First-principles data

With DFT-r2SCAN, we obtain for an O vacancy near the interface of Al2O3 on In-terminated InAs(001) (0.4 Å into the amorphous Al2O3 from interface 1, the upper cation-terminated (001) face of InAs against Al2O3) (remark: one site in one model; one charge is only metastable; includes a wider rearrangement of the stack; a lower structure may be missing; the same calculation in HSE06 missed its lab check) a +2/+1 CTL relative to the InAs VBM of 0.46 eV and a +2/0 CTL relative to the InAs VBM of 0.42 eV.